crystal  symmetry  case  functional  remark  result
HfSr6O8  Fm-3m  mobile holes (h⁺)  r2SCAN + SOC  -  thermoelectric power at room temperature and a carrier density of 1e+18 cm⁻³ 791 μV/K; thermoelectric power at room temperature and a carrier density of 1e+19 cm⁻³ 593 μV/K; thermoelectric power at room temperature and a carrier density of 1e+20 cm⁻³ 395 μV/K; thermoelectric power at room temperature and a carrier density of 1e+21 cm⁻³ 199 μV/K
Pd3NiZrHf2As4  Pm  mobile holes (h⁺)  HSE06 + SOC  -  thermoelectric power at 600 K and a carrier density of 1e+18 cm⁻³ -4 μV/K; thermoelectric power at 600 K and a carrier density of 1e+19 cm⁻³ -3 μV/K; thermoelectric power at 600 K and a carrier density of 1e+20 cm⁻³ 2 μV/K; thermoelectric power at 600 K and a carrier density of 1e+21 cm⁻³ 30 μV/K
MoZnCa2O6  R3  -  r2SCAN  -  phonon free energy Fph(50 K) 61 meV atom⁻¹; phonon free energy Fph(100 K) 60 meV atom⁻¹; phonon free energy Fph(200 K) 50 meV atom⁻¹; phonon free energy Fph(298 K) 32 meV atom⁻¹; phonon free energy Fph(600 K) -59 meV atom⁻¹; phonon free energy Fph(1000 K) -236 meV atom⁻¹
Sr2YBiO6  P21/c  at 300 K  r2SCAN  -  frequency at 50% cumulative lattice thermal conductivity 52 1/cm; frequency at 90% cumulative lattice thermal conductivity 136 1/cm
BeZnTe2  P-4m2  mobile holes (h⁺)  r2SCAN + SOC  -  thermoelectric power at 600 K and a carrier density of 1e+18 cm⁻³ 523 μV/K; thermoelectric power at 600 K and a carrier density of 1e+19 cm⁻³ 331 μV/K; thermoelectric power at 600 K and a carrier density of 1e+20 cm⁻³ 169 μV/K; thermoelectric power at 600 K and a carrier density of 1e+21 cm⁻³ 58 μV/K
Bi3AsSe3  P21/m  holes  HSE06 + SOC  -  thermoelectric power at room temperature and a carrier density of 1e+18 cm⁻³ 110 μV/K; thermoelectric power at room temperature and a carrier density of 1e+19 cm⁻³ 156 μV/K; thermoelectric power at room temperature and a carrier density of 1e+20 cm⁻³ 72 μV/K; thermoelectric power at room temperature and a carrier density of 1e+21 cm⁻³ 36 μV/K
CuLaO2  P63/mmc  mobile holes (h⁺)  r2SCAN + SOC  -  thermoelectric power at 600 K and a carrier density of 1e+18 cm⁻³ 884 μV/K; thermoelectric power at 600 K and a carrier density of 1e+19 cm⁻³ 685 μV/K; thermoelectric power at 600 K and a carrier density of 1e+20 cm⁻³ 487 μV/K; thermoelectric power at 600 K and a carrier density of 1e+21 cm⁻³ 290 μV/K
BiAg5Se4  Immm  -  r2SCAN + SOC  The undoped crystal's own electrons and holes change the coefficient by 10 μV/K or more up to 10¹⁹ per cm³ at 300 K, up to 10²⁰ at 600 K and up to 10²⁰ at 900 K, and the second set's often at heavier doping and lower temperature too. Those values, of which some even have their sign reversed, hang on the gap, and on giving electrons and holes the same relaxation time. r2SCAN usually makes a gap too narrow. HSE06 gives these bands a gap of 0.43 eV  intrinsic thermopower at room temperature with a scattering rate proportional to the density of states -131 μV/K; intrinsic thermopower at 600 K with a scattering rate proportional to the density of states -93 μV/K; intrinsic thermopower at 900 K with a scattering rate proportional to the density of states -64 μV/K